RPBE run on α-tungsten, palladium–vacancy pair moving on the tungsten sublattice, path: the lowest for long-range travel finished: migration barrier Em = 1.64 eV
r2SCAN run on Ti2N (space group P42/mnm), Ir migration by the vacancy mechanism, on Ti's site, paired with a vacancy of Ti (remark: not checked against measurements; activation energies built on it missed their lab check) finished: barrier to migration parallel to the (001) plane = 2.33 eV, upper bound on the migration barrier for three-dimensional diffusion = 2.36 eV, highest saddle-point energy for solute jumps, relative to the most stable solute–vacancy pair = 2.18 eV